Al₅Ru₆Ge (Cmmm); r²SCAN; elastic modulus c11 394 GPa; elastic modulus c12 130 GPa; elastic modulus c13 157 GPa; elastic modulus c22 393 GPa; elastic modulus c23 157 GPa; elastic modulus c33 366 GPa
HfPr₂S₅ (Pnma); r²SCAN; elastic modulus c11 109 GPa; elastic modulus c12 75.6 GPa; elastic modulus c13 38.6 GPa; elastic modulus c22 168 GPa; elastic modulus c23 71.6 GPa; elastic modulus c33 136 GPa
AuCu₃S₂ (P1); r²SCAN; elastic modulus c11 114 GPa; elastic modulus c12 51.2 GPa; elastic modulus c13 67.6 GPa; elastic modulus c22 62.4 GPa; elastic modulus c23 64.1 GPa; elastic modulus c33 115 GPa
GdZrSb (I4/mmm); r2SCAN+rVV10; elastic modulus c11 119 GPa; elastic modulus c12 73.1 GPa; elastic modulus c13 56.9 GPa; elastic modulus c33 153 GPa; elastic modulus c44 39.2 GPa; elastic modulus c66 77.0 GPa